Calculated properties

rhombohedral Li2SeI6 (R-3, No. 148), nanosheet, 2-layer slab; HSE06+D3; average distance from each atom to its closest neighbor 2.822 Å; vertical height h between the lowest and highest atoms 10.07 Å; average spacing between adjacent layers 6.784 Å
monoclinic Ti3Cu2Al4(001) surface (C2/m, No. 12), d_slab = 20.3 Å; DFT-HSE06; DOS within ~0.2 eV of EF 0.391 states/eV per atom
Ca9Sn3O2 (P-3m1), Cd substituting for Ca (14-fold site), 1 in 18; SevenNet-0 (machine-learned potential); energy of substitution 1.34 eV
cubic NaCaCoH6 (F-43m, No. 216); DFT-HSE06; unit-cell parameter a 6.959 Å; density 2.524 g/cc; average distance from each atom to its closest neighbor 1.742 Å; shortest nearest-neighbor distance 1.535 Å
Fe3Al2Ge (P63/mmc); DFT-r2SCAN; DOS within ~0.4 eV of EF 0.471 states/eV per atom; electron spin polarization in an energy window around EF -15.55 %; largest local magnetic moment (spin contribution) 2.099 Bohr magnetons
rhombohedral Sc3Ag3InSe8 (R-3m, No. 166); DFT (LDA); DOS within ~0.4 eV of EF 0.430 states/eV per atom
cubic Sr6TiO8 (Fm-3m, No. 225), K_Sr center, 1-in-12 replacement; DFT-HSE06 (remark: doubtful: the run may have ended in a false, metastable or unconverged electronic or spin state); calculated widest band gap in the vicinity of the Fermi level 4.026 eV; calculated ε(lowest unoccupied) − ε(highest occupied) 0.000 eV; largest local magnetic moment (spin contribution) 0.201 Bohr magnetons
tetragonal Sc2AgGa(110) surface (P4/mmm, No. 123), d_slab = 9.3 Å; r2SCAN+SOC; work function φ 3.80 eV
trigonal Mg3Y3IrAgCu (P3, No. 143); OFR2; DOS within ~0.4 eV of EF 0.758 states/eV per atom
rhombohedral KVS2O8 (R-3, No. 148), Va_S× center, vs. pure elements, 36 atoms/cell; r2SCAN+D3(BJ) (remark: doubtful); formation enthalpy 6.36 eV
LaYCu4Si4 (Cmmm); rev-vdW-DF2; DOS within ~0.4 eV of EF 0.254 states/eV per atom
RbGaSbH (P3m1), Te substituting for Sb, 1 in 9; DFT (LDA) (remark: doubtful: it includes the strain energy of another functional's geometry); energy of substitution 0.02 eV
rhombohedral Sc2InGaO6 (R-3, No. 148); AM05; second-order elastic constant C44 51.78 GPa; frequency of the highest optical mode at Γ in the computed cell 611.3 cm^-1; ν_VRH 0.296; polycrystalline P-wave velocity 6.713 km/s; polycrystalline transverse sound velocity 3.616 km/s; Debye temperature derived from elastic moduli 520.7 K
tetragonal Ca2Pt4Zn3Ga (P-4m2, No. 115), V_Zn× center (4-fold site), vs. pure elements, 30 atoms/cell; PET-OMAD-S (machine-learned potential); formation enthalpy 1.44 eV
orthorhombic Ru2CuAl3(001) surface (Pmma, No. 51), d_slab = 12.6 Å; DFT (LDA) (remark: doubtful: it includes the strain energy of another functional's geometry); surface energy γ 1.78 J/m^2
orthorhombic FeSeO4 (ferrous selenate) (Pmn21, No. 31); GW (G0W0 from HSE06) (remark: not the ground state); calculated ε(lowest unoccupied) − ε(highest occupied) 3.279 eV
tetragonal Ba2AuIn3Al4 (P-4m2, No. 115), Si_In center (4-fold site), with 16.7% silicon; HISS (remark: doubtful); DOS within ~0.4 eV of EF 0.258 states/eV per atom
rhombohedral NaBa3SbO6 (R-3c, No. 167), V_O× center, vs. pure elements, 44 atoms/cell; DFT-PBEsol; formation enthalpy 4.16 eV
orthorhombic ScCoSn4 (Fmmm, No. 69), V_Sn× center (site 1 of 2), supercell of 24 atoms; DFT-r2SCAN; average outward movement of the atoms coordinating the defect site 0.104 Å; maximum host-atom displacement 0.347 Å
monoclinic CrTi2Te4(110) surface (C2/m, No. 12), d_slab = 3.6 Å; DFT-HSE06; magnetic moment per atom 0.86 μB/atom
orthorhombic Cu2GeS2Se (Imm2, No. 44), Sb_Ge center, 1-in-5 replacement; DFT-r2SCAN; DOS within ~0.4 eV of EF 0.237 states/eV per atom
rhombohedral ThOHCl (R-3m, No. 166), V_O× center, vs. pure elements, 32 atoms/cell; DFT (LDA) (remark: doubtful: it includes the strain energy of another functional's geometry); formation enthalpy 6.67 eV
monoclinic Y4N2Br3Cl3 (Cm, No. 8); DFT-r2SCAN; density 4.047 g/cc; average distance from each atom to its closest neighbor 2.542 Å; unit-cell parameter a 16.77 Å; cell length b 3.844 Å; lattice parameter c 10.99 Å; angle between the a and c axes of the conventional cell 122.3 degrees
La5NS4 (I4/mmm), (100) surface, 8.1 Å film; DFT-PBEsol (remark: doubtful); DOS within ~0.2 eV of EF 0.464 states/eV per atom
HfNiGe (F-43m); r2SCAN+rVV10; calculated lowest direct bandgap 1.535 eV
trigonal TaMo3S7Se (P3m1, No. 156), V_Se× center, vs. pure elements, 48 atoms/cell; rVV10; formation enthalpy 2.54 eV
orthorhombic RuNiGaAl (Pmmm, No. 47); PBEsol+DMFT; max. long-lived d moment (PM state) 0.048 Bohr magnetons; largest instantaneous d-shell moment m_inst 1.387 Bohr magnetons
cubic FrAt (francium astatide) (Pm-3m, No. 221); DFT-PBEsol; electron effective mass m* 0.18 mₑ
Na2AcSbTe4 (P2/m), neutral Te interstitial, 32-atom cell; DFT-r2SCAN; maximum host-atom displacement 0.645 Å
Ti6FeGe2 (P-62m), neutral Ti vacancy (13-fold site), 27-atom cell, from the pure elements; MACE-MPA-0 (machine-learned potential) (remark: doubtful: it relaxed to a cell whose proportions differ from the given one's by over 8%); formation enthalpy 2.66 eV
monoclinic Ag2GaS3 (Cc, No. 9), Se_S center (site 3 of 3), 1-in-24 replacement; DFT-HSE06; DOS within ~0.4 eV of EF 0.429 states/eV per atom
rhombohedral La2MnIr3 (R-3m, No. 166), Pt_Ir center, 1-in-12 replacement; r2SCAN+rVV10 (remark: doubtful: it includes the strain energy of another functional's geometry); energy of substitution -0.66 eV